First-principles data

AuCu3, (111) film, about 11 Å thick, with Pd for the outermost Cu
functional: DFT-r2SCAN
remark: doubtful
density of states within about 0.2 eV of the Fermi level: 0.432 states/eV per atom

Ag2F (space group P-3m1)
functional: MS2
density of states within about 0.2 eV of the Fermi level: 0.115 states/eV per atom

Cu3Au-type MnNi3
functional: DFT (LDA)
density of states within about 0.2 eV of the Fermi level: 1.049 states/eV per atom
mean Fermi velocity: 2.580 10⁵ m/s
spin polarisation near the Fermi level: 4.15 %
largest spin moment on one atom: 3.299 μB
measured: ordered moment 3.15 μB (for Mn, atomically ordered alloy, approximate value)

PdNiAl3(11-20) (space group P3m1), t_film = 8.1 Å
functional: revPBE
density of states within about 0.2 eV of the Fermi level: 0.388 states/eV per atom